| formula | symmetry | case | functional | remark | result |
|---|---|---|---|---|---|
| RbFeF4 | P4/mmm | - | r²SCAN+U | - | calculated bandgap 3.60 eV |
| Ag7ZrF15 | R3m, #160 | - | r²SCAN | the magnetic order is undecided | largest atom-resolved magnetic moment 0.50 μ_B; saturation magnetic polarisation Js 0.14 T; magnitude of the spin polarisation of the Fermi-level density of states 100 %; energetic preference for ferromagnetism over the lowest-lying alternative ordering 0.0 meV per magnetic atom |
| Ba2MgF6 | P-3m1 | - | an optimally tuned hybrid with spin-orbit coupling | - | calculated bandgap 12.30 eV |
| SrSc2F8 | C2/m, #12 | - | HSE06 | - | calculated Eg (direct) 8.20 eV; mass density 4.26 g/cm³ |
| Tl3BSe3 | P21/m | gap: HSE06, wavelength: 589, thickness: 500 | r²SCAN | - | calculated Kane energy EP of the lowest direct interband transition 0.18 eV |
| NiCrO3 | P21/c, #14 | - | r²SCAN+rVV10 | - | volume 9.3 A^3/atom |
| CaZn2F6 | C2/m, #12 | - | r²SCAN | - | E_form -3.10 eV atom⁻¹ |
| LiSc2Mg3Pt2 | P-4m2, #115 | - | r²SCAN | - | magnetic moment 0.00 Bohr magnetons per atom |